Computed values

TiIrCo$_6$ (P4/mmm, #123), Ag replacing Ir, 1 in every 4 substituted by r²SCAN (remark: doubtful) => near-Fermi-level density of states (DOS, window half-width ≈ 0.4 eV) 0.803 states/eV per atom, spin polarisation near the Fermi level -59.07 %, total spin moment per cell 38.28 μ_B, maximum spin magnetic moment on a single atom 1.895 μ_B
Sc$_4$Zn$_3$Al (R$\bar{3}$m, #166) by vdW-DF3-opt1 => near-Fermi-level density of states (DOS, window half-width ≈ 0.4 eV) 0.773 states/eV per atom
D019 Ni$_3$In, Na replacing In, 1 in every 6 substituted by r²SCAN => near-Fermi-level density of states (DOS, window half-width ≈ 0.4 eV) 0.831 states/eV per atom, maximum spin magnetic moment on a single atom 0.385 μ_B
Ca2RhAl3 (R-3m), neutral Rh-on-Al antisite, 24-atom cell by HSE06 => near-Fermi-level density of states (DOS, window half-width ≈ 0.4 eV) 0.434 states/eV per atom
Ag$_6$Ni$_2$RhAu$_3$ (Cmmm, #65) by PBEsol => near-Fermi-level density of states (DOS, window half-width ≈ 0.4 eV) 0.943 states/eV per atom, G$_{Hill}$ 40.82 GPa, E$_{Hill}$ 112.5 GPa, highest Gamma-point phonon wavenumber of the calculated cell 218.2 1/cm, E$_{mix}$ (ref. Ag$_2$NiAu and Ag$_2$RhAu, both P4/mmm) 4.312 meV/atom, Hill-averaged Poisson ratio 0.378
Ta$_2$NbMoB$_4$ (Amm2, #38), neutral interstitial H atom, 24 atoms/cell by WC => near-Fermi-level density of states (DOS, window half-width ≈ 0.4 eV) 0.326 states/eV per atom
Ti3Nb3Co7 (R3m) by r²SCAN (remark: doubtful) => near-Fermi-level density of states (DOS, window half-width ≈ 0.4 eV) 1.050 states/eV per atom, spin polarisation near the Fermi level -17.37 %, maximum spin magnetic moment on a single atom 1.785 μ_B
Ti$_3$Fe$_8$Al (P3m1, #156) by HSE06 (remark: doubtful) => near-Fermi-level density of states (DOS, window half-width ≈ 0.4 eV) 0.356 states/eV per atom, spin polarisation near the Fermi level -8.24 %, maximum spin magnetic moment on a single atom 2.739 μ_B